Calculated properties

Compound, System, Theory, Remark, ¹⁷O C_Q [MHz]
"InGaZnO4 (amorphous, low density, 5.53 g/cm³)", "O atom (bonded to 1 In, 1 Ga and 1 Zn; to 1 In, 1 Ga and 2 Zn without the defect; 3.26 Å from the defect) at an O vacancy (charge +2; the missing O was bonded to 1 In, 1 Ga and 2 Zn; nearest metals Zn at 1.5 Å, Ga at 2.3 Å, In at 2.4 Å, Ga at 3.2 Å and Zn at 3.3 Å)", LAK on r²SCAN geometries, such values missed their lab check; a learned potential made the glass, 4.93
amorphous In-Ga-Zn-O (In:Ga:Zn = 3:1:1), "O atom (bonded to 3 In and 1 Zn; 2.73 Å from the defect) at interstitial H (charge -1; as H on metal; nearest metals In at 1.8 Å, In at 2.3 Å, In at 2.7 Å, In at 3.0 Å and Ga at 3.2 Å)", LAK on r²SCAN geometries, such values missed their lab check; a learned potential made the glass; usually not the lowest form at this charge, 2.69
amorphous indium-gallium oxide (2:1 In:Ga), "O atom (bonded to 2 In and 1 Ga; 3.75 Å from the defect) at interstitial H (charge +1; as a hydroxyl; nearest metals In at 2.4 Å, In at 2.4 Å, In at 2.7 Å, Ga at 2.7 Å and Ga at 2.9 Å)", HSE06 on r²SCAN geometries, such values missed their lab check; a learned potential made the glass, 4.03
amorphous gallium-zinc oxide (1:2 Ga:Zn), "O atom (bonded to 4 Zn; to 3 Zn without the defect; 3.29 Å from the defect) at an O vacancy with one H 3.9 Å away (charge -1; as H on metal; the missing O was bonded to 4 Zn; the metals nearest to the vacant site are Zn at 1.6 Å, Zn at 1.8 Å, Zn at 1.9 Å, Zn at 2.1 Å and Zn at 2.9 Å)", HSE06 on r²SCAN geometries, "such values missed their lab check; a learned potential made the glass; it may ionize in a larger cell; metals trap two of the electrons, and in HSE06 such forms are almost never as stable as charge +1", -2.70